DFT results

CdSnAsP [I2₁2₁2₁] was studied in DFT (r2SCAN), where its rigidity modulus equals 28 GPa and its E-modulus equals 74 GPa.

Within DFT (r2SCAN), CrPd4 [I4/m] is found to have a rigidity modulus of 60 GPa and an E-modulus of 162 GPa.